Calculated properties

When AuMgSc [P$\bar{6}$2m] is calculated with DFT-r2SCAN, the energy of formation is -0.65 eV per atom.
When Cu$_2$InSc$_2$ [P4/mbm] is calculated with DFT-r2SCAN, the volume is 17.9 Å³ per atom.
We ran DFT-HSE06 on C7H2N4O4 [P21/c] and found that its calculated least direct gap is 2.23 eV and its calculated band gap with spin-orbit coupling is 2.19 eV.
When bismuth(III) oxide (Bi$_2$O$_3$) [P2$_1$/c] is calculated with DFT-r2SCAN, the electron density of states mass is 1.9 m_e, the effective density of conduction states at 300 K is 6.7e+19 per cm³, the distance to the next conduction band is 0.00 eV, the hole mass is 2.3 m_e, the hole density of states mass is 3.1 m_e and the effective density of valence states at 300 K is 1.4e+20 per cm³.
We ran DFT-r2SCAN on BZO (BaZrO$_3$) [R$\bar{3}$] and found that its energy of formation is -3.47 eV per atom. As measured, BaZrO3 (Pm-3m) has a formation enthalpy of -1779.5 kJ/mol (298 K).
When Y2Ni3CuGe4 [P-4m2] is calculated with DFT-r2SCAN, the states at the Fermi level is 0.38 per eV per atom.
When Ca4PNSe [Cmcm] is calculated with DFT-HSE06, the calculated least direct gap is 1.97 eV and the calculated band gap with spin-orbit coupling is 1.68 eV.
When RbSe$_2$Y [P6$_3$/mmc] is calculated with r2SCAN+rVV10 shifted to the HSE06 gap, the onset of direct absorption at 1 per μm is 3.62 eV, the calculated onset above band gap is 0.80 eV, the onset of direct absorption at 10 per μm is 3.68 eV, the direct absorption at 589 nm is 0.00 per μm and the efficiency of an ideal solar cell 0.5 μm thick by direct absorption is 0.6 %.
We ran r2SCAN+rVV10 on MgRb$_2$S$_4$Sn [I$\bar{4}$] and found that its electrons per atom (filled shells, Rb 4p) is 6.0, its band centre from the valence band top (filled shells, Rb 4p) is -9.69 eV, its electrons per atom (filled shells, Sn 5s) is 1.1, its band centre from the valence band top (filled shells, Sn 5s) is -7.70 eV, its electrons per atom (filled shells, Sn 5p) is 2.0 and its electrons per atom (filled shells, S 3p) is 5.1.
We ran DFT-r2SCAN on BIr$_2$MgNi [P4/mmm] and found that its magnetisation is 0.17 T and its spin polarisation at Fermi level is -63 %.
When LaMgRu [C2/m] is calculated with DFT-r2SCAN, the electrons per atom (filled shells, La 5d) is 2.4, the band centre from the Fermi level (filled shells, La 5d) is -1.98 eV, the electrons per atom (filled shells, La 4f) is 0.2, the band centre from the Fermi level (filled shells, La 4f) is -1.45 eV, the electrons per atom (filled shells, Ru 4d) is 7.6 and the band centre from the Fermi level (filled shells, Ru 4d) is -1.90 eV.
We ran DFT-r2SCAN on CoMgZn$_2$ [I4/mmm] and found that its field gradient Vzz (Mg) is 1.46 ×10²¹ V/m², its field gradient's asymmetry (Mg) is 0.00, its quadrupole coupling size (Mg) is 7.02 MHz, its highest NQR line (Mg) is 2.10 MHz, its field gradient Vzz (Co) is -4.58 ×10²¹ V/m² and its field gradient's asymmetry (Co) is 0.01.
When As$_2$ClCu [R3m] is calculated with r2SCAN+rVV10, the quadrupole coupling size (Cl) is 3.07 MHz and the highest NQR line (Cl) is 1.53 MHz.
We ran r2SCAN+U on CeCoLi$_2$O$_4$ [I$\bar{4}$2m] and found that its mean Bader charge (Li) is 0.89 e, its mean Bader charge (Ce) is 2.30 e, its mean Bader charge (Co) is 1.33 e and its mean Bader charge (O) is -1.35 e.
When AmBr$_4$La [C2/c] is calculated with r2SCAN+rVV10, the energy of formation is -2.09 eV per atom.
We ran r2SCAN+U on Sr3Mn2AlO9 [P-3m1] and found that its field gradient Vzz (Mn) is -0.05 ×10²¹ V/m², its field gradient's asymmetry (Mn) is 0.00, its quadrupole coupling size (Mn) is 0.382 MHz, its highest NQR line (Mn) is 0.115 MHz and its field gradient Vzz (Al) is 0.03 ×10²¹ V/m².
When Ag$_3$Bi$_3$Se$_8$Ti [R$\bar{3}$m] is calculated with r2SCAN+rVV10, the mean Bader basin volume (Ag) is 19.4 Å³, the mean Bader basin volume (Bi) is 23.7 Å³, the mean Bader basin volume (Ti) is 10.2 Å³ and the mean Bader basin volume (Se) is 29.4 Å³.
We ran r2SCAN+rVV10 on C11H7Cl2NS [P21] and found that its elastic constant (C44) is 8.6 GPa, its elastic constant (C55) is 9.1 GPa, its elastic constant (C66) is 3.0 GPa, its elastic constant (C15) is -4.0 GPa, its elastic constant (C25) is 1.4 GPa and its elastic constant (C35) is -2.3 GPa.
When Au$_3$InLa$_2$Zn$_4$ [P$\bar{4}$m2] is calculated with DFT-r2SCAN, the calculated band gap is 0.00 eV.
We ran r2SCAN+rVV10 shifted to the HSE06 gap on Mg2P2Se6 [C2/m] and found that its onset of direct absorption at 1 per μm is 3.45 eV, its calculated onset above band gap is 0.56 eV, its onset of direct absorption at 10 per μm is 3.74 eV, its direct absorption at 589 nm is 0.00 per μm and its efficiency of an ideal solar cell 0.5 μm thick by direct absorption is 1.7 %.
When Ca$_2$Mg$_6$Zn$_3$ [P$\bar{6}$2m] is calculated with DFT-r2SCAN, the absorption of a small sphere in water (400 to 700 nm) is 23 μm²/μm³ and the absorption of a small sphere in water (700 to 1350 nm) is 2.0 μm²/μm³.
We ran r2SCAN shifted to the HSE06 gap on Ga$_3$Ir [P4$_2$/mnm] and found that its refractive index at long wavelengths is 5.44, its electronic permittivity is 29.6, its refractive index at 589 nm is 4.61, its birefringence at long wavelengths is 0.881, its birefringence at 589 nm is 1.493 and its onset of direct absorption at 1 per μm is 0.49 eV.
When Al$_2$W [Cmcm] is calculated with DFT-r2SCAN, the interband ε2 (0.5 eV) is 20, the interband ε2 (0.75 eV) is 13, the interband ε2 (1 eV) is 23, the interband ε2 (1.25 eV) is 16, the interband ε2 (1.5 eV) is 13 and the interband ε2 (2 eV) is 14.
When AgLa$_2$Se$_5$Sn [Cmc2$_1$] is calculated with r2SCAN+rVV10, the mean Bader charge (Ag) is 0.22 e, the mean Bader charge (La) is 1.83 e, the mean Bader charge (Sn) is 1.09 e and the mean Bader charge (Se) is -0.99 e.